Calculated properties

Q: What does rVV10 give for STeTi in R-3m (remark: without LO-TO splitting)?
A: The highest optical phonon frequency at Γ is 336 cm-1.